- ZrSeTe (space group P3m1): r²SCAN+rVV10 mean density of states in a window of roughly ±0.2 eV centred on EF 0.094 states/eV per atom, Hill-averaged shear modulus GH 20.68 GPa, E_VRH 50.32 GPa, c11 91.06 GPa, c12 19.65 GPa, c13 9.45 GPa
- tetragonal Ba1 Ca1 Nb2 O6 (space group P4/mmm), ε_biax = -4.5% in the (001) plane: revPBE cell volume per atom 12.9 A^3/atom
- orthorhombic Co1 Cu1 Ge2 (space group Pnnm): PET-OMat-S (machine-learned potential) bulk modulus 126 GPa
- trigonal Mg5 O6 Zn1 (space group P31m): MACE-MPA-0+D3(BJ) (machine-learned potential) cell volume per atom 11.9 A^3/atom
- InGa5S6 (space group Cm), on the lattice of InGa5Se6: r²SCAN+D3(BJ) calculated minimum direct energy gap 1.263 eV
- PdNi3Ge2Si2 (space group Pm): RPBE calculated band gap 0.00 eV
- monoclinic Hg2 Se3 Te1 Zn2 (space group Pm): Stillinger-Weber (force field) cell volume per atom 26.6 A^3/atom
- hexagonal Re1 Te4 W1 (space group P6̄m2), external pressure of 3 GPa: rev-vdW-DF2 mean density of states in a window of roughly ±0.2 eV centred on EF 0.623 states/eV per atom
- monoclinic Al3 N8 Sc5 (space group Pm), ε_biax = -0.8% in the (001) plane: PBE strain energy per atom 2.272 meV per atom, average in-plane stress (tensile positive) -4.204 GPa
- tetragonal BST 50/50 (space group P4/mmm), ε_biax = -1.5% in the (001) plane: LDA cell parameter a 5.446 Å, c 3.942 Å, crystal density 5.917 g/cm3, average nearest-neighbor distance 2.094 Å, shortest Sr–neighbor distance in the first coordination shell 2.723 Å, longest Sr–neighbour distance in the first coordination sphere 2.733 Å
- W3ReO12 (space group Cm), at 5 GPa: BLYP cell volume per atom 14.0 A^3/atom
- cubic Rb4 Se4 Zr1 (space group P4̄3m), ε_biax = -1% in the (110) plane: HSE06@PBE calculated minimum direct energy gap 3.674 eV
- orthorhombic O8 Si1 Sn3 (space group Pmmm), ε_biax = +2% in the (010) plane: AM05 orientationally averaged effective hole mass (harmonic average) 2.032 m_0
- orthorhombic Nb1 O4 W1 (space group Cmmm), ε_biax = -0.8% in the (001) plane: PBE calculated band gap 0.00 eV
- fcc platinum: revPBE mean density of states in a window of roughly ±0.2 eV centred on EF 1.910 states/eV per atom, Fermi-surface average of vF 3.987 10⁵ m/s, Hill-averaged shear modulus GH 54.91 GPa, E_VRH 153.0 GPa, c11 297.2 GPa, c12 210.8 GPa; vs experiment: shear modulus = 60.8 GPa (293 K), Young's modulus = 168 GPa (isotropic), C11 = 346.7 GPa (single crystal, 300 K), C12 = 250.7 GPa (fcc, 298 K)
- monoclinic Co1 Ni2 Pt1 Si4 (space group Pm): r2SCAN mean density of states in a window of roughly ±0.2 eV centred on EF 0.255 states/eV per atom
- tetragonal Ba1 Nb2 O6 Sr1 (space group P4/mmm): r2SCAN cell volume per atom 13.5 A^3/atom
- trigonal C1 Ge2 Si3 (space group P3m1), -4.5% (0001) biaxial strain, out-of-plane dimension fixed: PBEsol mean density of states in a window of roughly ±0.2 eV centred on EF 0.234 states/eV per atom, strain energy per atom 48.30 meV per atom, average in-plane stress (tensile positive) -9.702 GPa
- orthorhombic Cd1 Mg2 (space group Cmcm): PBE mean density of states in a window of roughly ±0.2 eV centred on EF 0.318 states/eV per atom
- hcp titanium: PBE mean density of states in a window of roughly ±0.2 eV centred on EF 1.098 states/eV per atom, Fermi-surface average of vF 2.707 10⁵ m/s
- Zr2Cr2WRe (space group C2/m): SevenNet-l3i5 (machine-learned potential) Hill-averaged shear modulus GH 35.26 GPa, E_VRH 99.72 GPa
- Na2PbO2 (space group C2/c): revPBE cell volume per atom 21.8 A^3/atom
- orthorhombic Ag1 Cl3 Li2 (space group Immm): PBEsol static dielectric constant ε0 19.0
- hexagonal Li1 Na5 Se6 (space group P6̄2m), -0.8% [001] uniaxial strain: PBEsol cell parameter a 7.854 Å, c 5.491 Å, crystal density 3.392 g/cm3, average nearest-neighbor distance 2.701 Å, shortest Na–neighbor distance in the first coordination shell 2.939 Å, longest Na–neighbour distance in the first coordination sphere 3.073 Å